Na on Mo's site in amorphous MoN, mean over sites
functional: DFT (r2SCAN)
remark: a learned potential made the glass
electrons lost by Na according to Bader charge analysis: 0.81 e
volume enclosed by the zero-flux surfaces around Na: 6.5 Å^3
magnetic moment of Na: 0 μ_B
NN distance around Na: 2.17 Å